Computed values

At the HSE06 level, Al1 Co1 Mn1 (P4/nmm) (remark: doubtful) shows a formation energy of -0.20 eV/atom. At the PBEsol level, LiTlRuH6 (P312) shows a volume of 10.3 A^3/atom.